First-principles data

[HSE06 (partly with r2SCAN force constants) + T-matrix and Boltzmann transport] beta-Si3N4, Sc substitutional on Si (Sc_Si), -1 charge state, 1 × 10²⁰ defects per cm³, at 300 K within the relaxation time approximation, excluding scattering by free carriers (remark: the same calculation in r2SCAN missed its lab check on dopants that give free carriers; the defect's scattering is probably a little low; this method makes the pure crystal's conductivity far too high): phonon frequency (below which 50% of the heat is carried) = 2.7 THz, phonon mean free path (below which 50% of the heat is carried) = 350 nm